Q: What does r2SCAN on HSE06 geometries give for a complex of substitutional yttrium on the hafnium site and substitutional yttrium on the hafnium site (Y_Hf–Y_Hf) in ferroelectric orthorhombic hafnia (charge -1, spin 1/2, about C1 symmetry, nucleus: Y with 8 O at 2.15 to 3.02 Å, part of the defect, 2.38 Å from the atom with the most spin) (remark: this charge is never the stable one; the electron may be partly the host's own)?
A: The integrated spin magnetization in the atom's Voronoi volume is -0.003 electrons.